Simulation summary

Cd2Zn2Te3Se (space group C2) / r²SCAN+rVV10 / E_form: -0.58 eV atom⁻¹
orthorhombic Ti3NiO (space group Cmcm, no. 63) / GGA-PBEsol / E_form: -1.36 eV atom⁻¹
Ce3As2N2 (space group C2/m) / r²SCAN / E_form: -1.58 eV atom⁻¹
orthorhombic MnCoB3 (space group Cmcm, no. 63) / r²SCAN / E_form: -0.29 eV atom⁻¹